{"formula": "otherwise H-covered Si(110)", "case": "band of the bend of SiH bonded to Si (mixed with the bend of SiH bonded to three Si; one mode per cell) at the reacting site after the step SiH2Cl* → SiH* + HCl(g) (at two bonded surface atoms (Si-SiH2Cl and Si-H)), 1.3 nm² cell", "xc": "DFT-PBEsol", "remark": "the product may have lower forms", "harmonic wavenumber [cm-1]": 590}
{"formula": "bixbyite In₂O₃", "sg": "Ia3̄", "case": "carbon substituting for oxygen complexed with a hydrogen interstitial defect, charge +1, C1 symmetry, local vibrational mode: the highest of 6, mainly a stretch of C-H", "xc": "PBEsol at r2SCAN's lattice", "harmonic wavenumber [cm-1]": 2760}
{"formula": "(110)-oriented germanium with hydrogen surface termination outside the reaction site", "case": "band of the bend of GeH bonded to three Ge (the higher in wavenumber of 2 such; one mode per cell) at the reacting site after the step GeH3* → GeH* + H2(g) (at two bonded surface atoms (Ge-GeH3 and Ge-H)), 1.4 nm² supercell", "xc": "rev-vdW-DF2", "remark": "the product may have lower forms", "harmonic wavenumber [cm-1]": 568}
{"formula": "alpha-Al₂O₃", "sg": "R3̄c", "case": "carbon substituting for aluminum complexed with carbon substituting for oxygen, charge -1, C1 symmetry, local vibrational mode: the 2nd highest of 3", "xc": "RPBE at r2SCAN's lattice", "remark": "its lab check passed, but had no case like this", "harmonic wavenumber [cm-1]": 943}
{"formula": "β-Si₃N₄(0001) with 6.0 NH₂/nm² and 6.0 NH/nm²", "case": "band of the rock of CH3 bonded to N (mixed with the antisymmetric Hf-N stretch of N bonded to two C and Hf; the 3rd highest in wavenumber of 3 such; 2 modes per cell) at the reacting site after the step N-H* + Hf(NMe2)4 → N-Hf(NMe2)3* + HNMe2, 1.5 nm² supercell", "xc": "DFT-PBEsol", "remark": "such values missed their lab check in r2SCAN+rVV10; the product may have lower forms", "intensity-weighted mean harmonic frequency [cm-1]": 501}
{"formula": "SiO₂(101) (α-cristobalite, 4.9 single silanols/nm²)", "case": "band of the Si-O stretch of O bonded to two Si (mixed with the O-Si stretch of SiH3 bonded to O; one mode per cell) at the reacting site before the step O-SiH3* + H2O → O-SiH2(OH)* + H2 (earlier: SiH3(NiPr2) binds at O-H and loses NiPr2 as HNiPr2), 1.6 nm² supercell", "xc": "rev-vdW-DF2", "remark": "such values missed their lab check in r2SCAN+rVV10", "harmonic wavenumber [cm-1]": 1121}
{"formula": "baddeleyite-type HfO₂", "case": "silicon substituting for hafnium, charge 0, C1 symmetry, local vibrational mode: the 2nd highest of 2, mainly a stretch of O-Si", "xc": "PBEsol at r2SCAN's lattice", "remark": "its lab check passed, but had no case like this; may lie within the host's longitudinal optical band", "harmonic wavenumber [cm-1]": 820}
{"formula": "wurtzite GaN", "sg": "P63mc", "case": "B on Ga's site next to Mg on Ga's site, charge -1, C1 symmetry, local vibrational mode: the 2nd highest of 8", "xc": "PBEsol at r2SCAN's lattice", "remark": "may lie within the host's longitudinal optical band", "harmonic wavenumber [cm-1]": 743}